According to r²SCAN, SnPt3Te8 (C2/m) (remark: doubtful: it includes the strain energy of another functional's geometry) has a ΔE vs. P3̄m1 order of 10.11 meV/atom.